Within transition-state theory with Eckart tunneling on ωB97M-V//ωB97X-D3(BJ), the addition WOCl4(g) + HCl(g) → W(OH)Cl5(g) (remark: not checked against measurements; may be far slower at low pressure) is found to have a log10 of the high-pressure-limit rate constant (cm³ molecule⁻¹ s⁻¹) at 100 °C of -26.5, a log10 of the high-pressure-limit rate constant (cm³ molecule⁻¹ s⁻¹) at 200 °C of -23.8, a log10 of the high-pressure-limit rate constant (cm³ molecule⁻¹ s⁻¹) at 300 °C of -21.9 and a log10 of the high-pressure-limit rate constant (cm³ molecule⁻¹ s⁻¹) at 400 °C of -20.6.
Within DD-PBE0 on HSE06 geometries, interstitial Ru in monoclinic HfO2 (space group #14) (charge +2, spin 1, about Ci symmetry, nucleus: Hf with 7 O at 2.04 to 2.21 Å, 2.97 Å from the atom with the most spin, mean of 2 alike) (remark: hardly checked against measurements for such a metal; the ground state is unsure; the isotropic part lacks core polarization) is found to have an isotropic hyperfine coupling constant of ¹⁷⁷Hf of 3.27 MHz and an axial part (A∥ − A_iso)/2 of the ¹⁷⁷Hf hyperfine tensor of -0.16 MHz.
Within scalar-relativistic LDA, a free pair of neutral aluminum and zirconium atoms (lowest-energy state found, with respect to the isolated atoms) (remark: not checked against measurements) is found to have an interaction energy at a separation of 1.8 Å of 1.787 eV, an interaction energy at a separation of 2 Å of -0.624 eV, an interaction energy at a separation of 2.2 Å of -1.752 eV and an interaction energy at a separation of 2.4 Å of -2.472 eV.
Within r²SCAN, Cu in solid solution in Mo2N (space group #141) (rich limits from the elemental reference phases or the onset of spontaneous vacancy formation, neglecting secondary compound phases) (remark: not checked against measurements; the host's order may not be its lowest; the perfect host can distort, which makes this less sure; a lower, rearranged form of the interstitial may be missing; this route is in doubt) is found to have an equilibrium interstitial diffusion activation energy Q in the Mo-rich limit, measured from its lowest-energy site of 5.09 eV and an equilibrium interstitial diffusion activation energy Q in the N-rich limit, measured from its lowest-energy site of 5.11 eV.
a 2-atom Mo cluster on monolayer MoS2 (lowest form found, unreacted with the surface) was studied in rev-vdW-DF2 (remark: the same calculation in r2SCAN+rVV10 missed its lab check; rests on an intact structure that is metastable against reacting with the surface), where its cluster binding energy per atom vs. separated adatoms on the surface (positive = bound) equals 1.30 eV, its energy required to detach a single atom from the cluster onto the bare surface as an isolated adatom equals 2.59 eV, its E_f/atom, referenced to the bulk metal equals 3.76 eV and its mean adsorption energy per atom relative to free atoms (positive = exothermic) equals 3.00 eV.
Within transition-state theory on HSE06-D3(BJ)//r2SCAN+rVV10, the reaction [C2H2N3]* + Mo(CO)6 → [C2H2N3]Mo(CO)5* + CO at a full inhibitor layer of 1,2,4-triazole (bound by triazole + NH2* → C2H2N3* + NH3; 3.4 per nm²), less one molecule per cell, on amorphous Si3N4 with 4.3 NH2 and 4.3 NH per 100 Å² of surface (1.16 nm² supercell, gas pressure 10 Pa) (remark: not checked against measurements; its edge-sharing tetrahedra may be unusually reactive; one patch of a glass that a learned potential made; the slab has a lower form; with estimated vibrations) is found to have a log10(r_net / s⁻¹) per site at 150 °C, competing reactions neglected of -7.7, a log10(r_net / s⁻¹) per site at 250 °C, competing reactions neglected of -6.2 and a log10(r_net / s⁻¹) per site at 350 °C, competing reactions neglected of -5.1.
Co in solid solution in MoC (space group #187) (rich limits from the elemental reference phases or the onset of spontaneous vacancy formation, neglecting secondary compound phases) was studied in PBEsol on r2SCAN geometries (remark: the same calculation in r2SCAN missed its lab check), where its activation energy for Mo-vacancy-mediated diffusion at equilibrium under Mo-rich conditions, referenced to the most stable site equals 9.04 eV, its equilibrium activation energy for diffusion by the C vacancy mechanism, relative to its most stable site (Mo-rich limit) equals 5.44 eV, its equilibrium activation energy for diffusion by the Mo vacancy mechanism, relative to its most stable site (C-rich limit) equals 8.59 eV and its activation energy for C-vacancy-mediated diffusion at equilibrium under C-rich conditions, referenced to the most stable site equals 6.79 eV.
LiPd (space group #187) ((10-11) surface orientation, in-plane transport direction orthogonal to [-12-10], no grain boundaries, purely diffuse surface scattering) was studied in r2SCAN + a Boltzmann size-effect model (remark: not checked against measurements; its bulk resistivity comes from a calculation that missed its lab check), where its 295 K resistivity of a square nanowire, 5 nm × 5 nm cross-section equals 64.0 micro-ohm cm, its 295 K resistivity of a square nanowire, 10 nm × 10 nm cross-section equals 36.0 micro-ohm cm and its 295 K resistivity of a square nanowire, 20 nm × 20 nm cross-section equals 21.7 micro-ohm cm.
the reaction HfF4(g) + SiH4(g) → Hf(SiH3)F3(g) + HF(g) was studied in CCSD(T)//ωB97X-D3(BJ) (remark: not checked against measurements; the saddle lies below the separated products; its basis overbinds saddles with such heavy atoms, so the barrier is probably too low), where its enthalpy of the singlet transition state relative to the separated reactants at 298 K equals 202.3 kJ mol⁻¹.
Si-site Ga in low quartz (SiO2) (M_tot = 2 μ_B at q = +1, M_tot = 1 μ_B at q = 0, metastable state at q = 0) was studied in HISS (remark: such values missed their lab check), where its vertical emission energy for radiative capture of an electron by the defect in charge state +1 equals 6.61 eV and its Franck-Condon photoionization energy for hole release from charge +1 equals 2.36 eV.
WCl5 adsorbed on a full inhibitor layer of acetylacetone (enol) (bound by Hacac + OH* → C5H7O2* + H2O; 3.6 per nm²), less one molecule per cell, on amorphous Al2O3 surface bearing 7.2 OH groups per nm² (1.11 nm² supercell) was studied in transition-state theory on r2SCAN+rVV10 (remark: not checked against measurements; one patch of a glass that a learned potential made; the slab has a lower form; with estimated vibrations), where its Arrhenius activation energy for molecular desorption (400 °C) equals 1.13 eV, its log10 of the pre-exponential factor for molecular desorption in s⁻¹ at 400 °C equals 18.1, its base-10 logarithm of the rate constant for desorption of the intact molecule in s⁻¹ at 250 °C equals 7.1, its base-10 logarithm of the rate constant for desorption of the intact molecule in s⁻¹ at 400 °C equals 9.6 and its base-10 logarithm of the rate constant for desorption of the intact molecule in s⁻¹ at 550 °C equals 11.1.
a free pair of neutral lithium and calcium atoms (lowest electronic state found, unrestricted calculation) was studied in scalar-relativistic Hartree-Fock (remark: unlike r2SCAN's), where its N_α − N_β at R = 0.7 Å equals 1, its N_α − N_β at R = 1.1 Å equals 1, its N_α − N_β at R = 1.2 Å equals 1, its N_α − N_β at R = 1.3 Å equals 1, its N_α − N_β at R = 1.4 Å equals 1 and its N_α − N_β at R = 1.5 Å equals 1.
Within rev-vdW-DF2, Ir(CH2CHCH2)2(a) → Ir(CH2CHCH2)(CH2CCH2)(a) + H(a) on the Ir(211) facet is found to have a TS C···H distance (bond cleavage) of 1.47 angstrom, a magnitude of the imaginary vibrational wavenumber at the saddle point, slab kept rigid of 753 cm-1, a net adsorbate charge at the transition state from Bader analysis of -0.15 e and a ZPE difference between transition state and initial state of -0.12 eV.
Ga-site Cu in zinc-blende GaP (charge state -2) was studied in PBEsol, where its shortest Cu–P distance around Cu (×4) equals 2.25 angstrom and its longitudinal force constant Φ_L(Cu–P) for the 4 P atoms nearest to Cu equals 4.8 eV/Å².
Within r2SCAN on HSE06 geometries, Si-site Fe in 4H-SiC (space group #186) (4H polytype, charge 0, spin 2, on the hexagonal site of Si, about Cs symmetry, nucleus: Si with 4 C at 1.88 to 1.90 Å, 3.07 Å from the atom with the most spin, mean of 2 alike) is found to have a site spin magnetisation (Voronoi-cell integration) of 0.010 electrons.
the 8-formula-unit CaTiO3 perovskite supercell with 7 Zr substituted for Ti (single stress-free SQS, space group P-1, pseudocubic axes a ≤ b ≤ c, single-domain response at 0 K and constant strain) was studied in PBEsol (remark: the same calculation in r2SCAN+rVV10 missed its lab check; a very soft mode makes the permittivity uncertain along one axis; r2SCAN+rVV10 overestimates undoped CaTiO3's permittivity), where its smallest principal component of the static permittivity tensor equals 51.5, its intermediate principal value of the static permittivity tensor equals 55.9 and its max. principal static k-value equals 108.
The band of the rock of CH3 bonded to C (mixed with the C-C stretch of CH3 bonded to C; rock of CH3 bonded to N; the 2nd highest in wavenumber of 4 such; 5 modes per cell) at the reacting site after the step Hf(NEtMe)4 → Hf(NEtMe)3* + NEtMe* on bare buckled-dimer Si(100)-p(2×2) surface (cell area 1.2 nm²) was studied in PBEsol (remark: not checked against measurements; the product may have lower forms), where its IR intensity per cell with the field normal to the surface equals 0.8 km/mol.
Within CCSD(T)//PBE0-D3(BJ), the gas-phase reaction WF2Cl4 → WF2Cl3 + Cl is found to have a BDE_298 of 225.9 kJ mol⁻¹.
Within HSE06 on r2SCAN geometries, an O atom (bonded to 1 In, 1 Ga and 2 Zn; 3.94 Å from the defect) at interstitial H (charge -1; as H on metal; nearest metals In at 1.8 Å, In at 2.0 Å, Ga at 2.7 Å, Zn at 2.7 Å and Zn at 3.0 Å) in a-InGaZnO4 (remark: such values missed their lab check; a learned potential made the glass; usually not the lowest form at this charge; includes a lasting rearrangement of the glass; the sign means little, as η is near 1) is found to have a nuclear quadrupole coupling constant C_Q of ¹⁷O of -1.42 MHz.
single Cr atom on freestanding 1H-NbS2 monolayer with one S vacancy in the top S layer (at the energy maximum along the penetration reaction coordinate) was studied in rev-vdW-DF2, where its ΔE_def(sheet) equals 3.59 eV.
the aqueous cleavage of the Si-O bond of Si(CH2SiH3)(OH)2-OSiH3 (a cluster model of a low-k film or a silane's monolayer) by HF with H3O⁺ (3 additional explicit water molecules, 1 M preassociated etchant, alternative associative pathway, not the lowest path found) was studied in LC-ωPBE-D3(BJ)/SMD//B3LYP-D4 (remark: this method missed its lab check), where its effective activation Gibbs energy at 25 °C (maximum rise above the lowest preceding minimum, reactants included) equals 71.2 kJ mol⁻¹.
the reaction cyclo[C(C)CCC(CC)CHCH]* → cyclo[C(C)CCC(C)CHCH]* + C* on Ru(10-15) was studied in harmonic transition-state theory on RPBE//rev-vdW-DF2, where its log10 of the forward rate coefficient in s⁻¹ at 200 °C equals -3.1, its log10 of the forward rate coefficient in s⁻¹ at 300 °C equals -0.3, its log10 of the forward rate coefficient in s⁻¹ at 400 °C equals 1.7 and its log10 of the reverse rate coefficient in s⁻¹ per surface site at 300 °C, for unit coverages of the reacting species equals 0.0.
Within HSE06 (relaxed in HSE06), nitrogen substituting for oxygen in amorphous indium gallium zinc oxide (In:Ga:Zn = 3:2:1) (in place of an O atom that was bonded to Ga at 1.98 and 2.11 Å and In at 2.12 and 2.19 Å, Fermi level at the bottom of the conduction band, with 1/2 N2 and 1/2 O2 as references) (remark: a learned potential made the glass; not checked against measurements, and a related check on crystals missed; one site in one model) is found to have a formation energy in charge state +1 of 5.98 eV, a formation energy in charge state 0 of 4.84 eV and a formation energy in charge state -1 of 3.76 eV.
Within transition-state theory on PBE0-D3(BJ), the gas-phase reaction GeH4 → GeH2 + H2 (remark: not checked against measurements) is found to have a lg(k∞/s⁻¹) at T = 200 °C of -7.8, a lg(k∞/s⁻¹) at T = 300 °C of -3.9 and a lg(k∞/s⁻¹) at T = 400 °C of -1.1.
Within r²SCAN, an In atom (bonded to 5 O; 3.19 Å from the defect) at an O vacancy holding one H (charge +1; as H on metal; the missing O was bonded to 1 In, 1 Ga and 1 Zn; nearest metals In at 1.8 Å, Zn at 2.5 Å, Ga at 2.6 Å, In at 3.2 Å and Zn at 3.4 Å) in amorphous In-Ga-Zn oxide (In:Ga:Zn = 1:1:4) (remark: not checked against measurements; a learned potential made the glass; without the cell's charged background, about 0.2 eV higher per unit of positive charge; with the core hole its sign may differ) is found to have an initial-state ΔBE(In 1s) vs. the In mean in the defect-free film of 0.18 eV and a defect-induced initial-state shift in the In 1s binding energy of the same atom of 0.10 eV.
the breakup of surface-bound CCC into adsorbed C2 and a C adatom on the ruthenium/silicon-terminated (110) face of RuSi with the CsCl crystal structure was studied in rev-vdW-DF2 (remark: the barrier may be too low, as DFT didn't follow the whole path), where its d(C–C) at the saddle point for the bond being cleaved equals 2.25 angstrom, its magnitude of the imaginary vibrational wavenumber at the saddle point, slab kept rigid equals 173 cm-1, its net adsorbate charge at the transition state from Bader analysis equals -2.16 e and its ZPE difference between transition state and initial state equals -0.07 eV.
Within rev-vdW-DF2, an ordered monolayer of the amine C12H27N (R-NH2 → RNH2*, R = dodecyl) on bare TiN(100) surface (areal density 4.48 nm⁻², 2-molecule supercell) (remark: this kind of calculation missed its lab check; such tilts were far too large) is found to have an average tail tilt angle from the surface normal of 37.5 deg.
Interstitial H in MgO (space group #225) (μ_i = μ_i(pure element) for every species) was studied in HSE06 (remark: not checked against measurements), where its energy of defect formation with the Fermi level at the gap centre equals 1.84 eV, its stable charge state q at midgap E_F equals 1 e, its defect formation energy of the +1 charge state for E_F at the valence band edge equals -1.43 eV and its defect formation energy of the -1 charge state for E_F at the valence band edge equals 8.25 eV.
Within r2SCAN+rVV10, one He atom in amorphous SiBCN with 8% H (modelled as Si28B24N54C8H10) (at one cell's bottleneck, in a ring of 5 Si, 2 B and 7 N atoms, centred 1.64 Å from the nearest atom of the undisturbed glass, closest contact He to H 1.75 Å) (remark: the glass is a bond-switching model) is found to have a length of the activated jump of 6.1 angstrom, a max net atomic shift over the hop (glass atoms only) of 0.0 angstrom, a single-jump E_a from the less stable side (coarser settings) of 0.30 eV and a single-jump E_a from the more stable side (coarser settings) of 0.31 eV.
Within ωB97M-V//ωB97X-D3(BJ), the gas-phase dissociation IrF2(OH)⁻ → IrF2⁻ + OH (remark: not checked against measurements) is found to have a dissociation energy D_0 of 2.59 eV.
one Ir atom on free-standing monolayer 1H-MoSe2 with two neighbouring empty Se columns (at the transition state for passing through) was studied in r2SCAN+rVV10, where its distance from the sheet's mid-plane equals 0.41 angstrom, its Q_B(Ir) equals -0.43 e, its Hirshfeld moment on Ir equals 0.14 μB, its net spin moment equals 1 μB, its distance of closest approach between Ir and Mo atoms equals 2.27 angstrom and its distance of closest approach between Ir and Se atoms equals 2.57 angstrom.
Within RPBE, a regular C-C bond near the interface of SiO2 with the (0001) and (000-1) faces of 4H-SiC (model 4) (1.1 Å into the 4H-SiC from interface 1, the Si face, (0001), of 4H-SiC against SiO2, total charge 0, reaction: C-C + H2O → C-OH + H-C) (remark: one path at one site in one model; not checked against measurements) is found to have a formation energy of the initial state from the neutral site and gas-phase H2O of 0.80 eV, a transition-state energy, E_TS, with the bare neutral site and H2O in the gas phase as the energy zero of 4.26 eV and a ΔE_FS vs. neutral site + H2O(g) of 2.64 eV.